{"compound": "HfNb2WC4", "space_group": "R3m", "method": "DFT-r2SCAN", "bulk elastic modulus [GPa]": 312}
{"compound": "Sr2NbO4", "space_group": "I4/mmm", "method": "DFT-PBEsol", "density of electronic states g(E) within roughly 0.2 eV on either side of the Fermi level [states/eV per atom]": 0.398, "Voigt–Reuss–Hill shear modulus [GPa]": 63.92, "E_VRH [GPa]": 166.4, "C11 [GPa]": 272.3, "C12 [GPa]": 51.54, "C13 [GPa]": 92.19}
{"compound": "LaErAg2Si2", "space_group": "P-3m1", "method": "PET-OMat-S (machine-learned potential)", "remark": "without LO-TO splitting", "highest optical phonon frequency at Γ [cm-1]": 282}
{"compound": "Ba4Pd4Li3AuZn4", "space_group": "R3m", "method": "DFT-r2SCAN", "bulk elastic modulus [GPa]": 43}